Cd(C3H3N2)(H2O)5⁺ (aq), octahedral, singlet, ligand bound by 1 ring N; ligand, in any protonation state: pyrazole by B3LYP-D4/C-PCM with 12 explicit outer waters -> mean Cd–N_ring bond distance 2.231 Å, mean Cd–O(water) bond distance 2.397 Å, no. of H-bonds donated to outer H₂O 9, total number of HBs accepted from the outer solvating waters 4